Compound, Space group, Case, Theory, Remark, Result
La3Cr2N6, I4/mmm, spins ferromagnetic, AM05, -, density of states within about 0.4 eV of the Fermi level 0.561 states/eV per atom; spin polarisation near the Fermi level 43.73 %; largest spin moment on one atom 0.885 μB
Pt4Ni3PdAu4In4, I4mm, -, DFT (LDA), -, density of states within about 0.4 eV of the Fermi level 0.417 states/eV per atom
MnBPb, P2_1/m, AFM ↑↓↑↓, HSE12s, -, density of states within about 0.4 eV of the Fermi level 0.342 states/eV per atom; largest spin moment on one atom 3.661 μB
NbMoTi2O8, C222, -1.5% isotropic strain within the (001) plane, DFT-PBEsol, "doubtful: the average over energy may be far from the value at the Fermi level itself, and can even change the other way", density of states within about 0.4 eV of the Fermi level 0.445 states/eV per atom